Calculated properties

Compound, System, Theory, Remark, Relative enthalpy at 298 K (vs. separated reactants) [kJ mol⁻¹]
product complex of the vapor-phase ligand redistribution RuOF₄ + TiCl₄ → RuOClF₃ + TiCl₃F, calculated as a singlet, PBE0-D3(BJ)//ωB97X-D3(BJ), not checked against measurements, -67.2